When NaV4O10 [P21/m] is calculated with r2SCAN+U, the calculated minimum direct energy gap is 0.37 eV.
We ran HSE06 on CsCdI3 (caesium cadmium triiodide) [No. 69] and found that its calculated minimum direct energy gap is 4.38 eV and its D_calc is 2.21 g/cm^3.
When In2WO4 [No. 122] is calculated with PBE, the calculated minimum direct energy gap is 1.61 eV.
When Li2Y2CdTe5 [No. 160] is calculated with HSE06, the calculated minimum direct energy gap is 2.31 eV, the D_calc is 4.84 g/cm^3 and the formation energy with respect to competing phases is 28 meV atom⁻¹.
We ran HSE06 on K2H2F3(HF2) [No. 5] and found that its calculated minimum direct energy gap is 8.86 eV.
We ran HSE06 on CsCrCl3 [Cmcm] and found that its calculated minimum direct energy gap is 3.10 eV and its D_calc is 3.25 g/cm^3.
We ran r2SCAN+rVV10 on FeTaTe3 [No. 11] and found that its calculated minimum direct energy gap is 0.18 eV.
When K3NaAlH6 [No. 164] is calculated with HSE06, the calculated minimum direct energy gap is 0.79 eV.
We ran r2SCAN+rVV10 on NaFeCl4 (sodium tetrachloroferrate(III)) [No. 63] and found that its calculated minimum direct energy gap is 2.26 eV.
When SbBO3 [No. 161] is calculated with HSE06, the calculated minimum direct energy gap is 4.46 eV.
When Na2CaSnS4 [No. 121] is calculated with HSE06, the calculated minimum direct energy gap is 3.55 eV.
We ran HSE06 on La2YO4F [No. 166] and found that its calculated minimum direct energy gap is 5.22 eV, its D_calc is 5.92 g/cm^3 and its formation energy with respect to competing phases is 156 meV atom⁻¹.
We ran r2SCANh on Li3CuO2 [Ibam] and found that its calculated minimum direct energy gap is 2.96 eV, its D_calc is 3.55 g/cm^3 and its formation energy with respect to competing phases is 26 meV atom⁻¹.
We ran r2SCAN on double perovskite barium manganese tungstate [No. 225] and found that its calculated minimum direct energy gap is 1.65 eV.
When KCuMnSe2 [No. 119] is calculated with r2SCAN, the calculated minimum direct energy gap is 1.96 eV.
When TlFeS2 [No. 12] is calculated with HSE06, the calculated minimum direct energy gap is 2.39 eV.
When Na2PtS2 [Cmc21] is calculated with HSE06, the calculated minimum direct energy gap is 2.81 eV.
When Na2VTeO6 [No. 46] is calculated with HSE06, the calculated minimum direct energy gap is 3.21 eV.
When Cs2Li2HfTe4 [No. 21] is calculated with r2SCAN+rVV10, the calculated minimum direct energy gap is 2.30 eV.
When LiBH4S4 [No. 7] is calculated with HSE06, the calculated minimum direct energy gap is 5.07 eV.
We ran HSE06 on Cs2NaAcI6 [C2/m] and found that its calculated minimum direct energy gap is 4.50 eV.
We ran r2SCAN+rVV10 on Sr2CoMoO6 [No. 148] and found that its calculated minimum direct energy gap is 0.89 eV.
When Fr2NaLuCl6 [No. 225] is calculated with HSE06, the calculated minimum direct energy gap is 6.73 eV.
When LiZnPS4 (lithium zinc thiophosphate) [No. 82] is calculated with HSE06, the calculated minimum direct energy gap is 4.26 eV.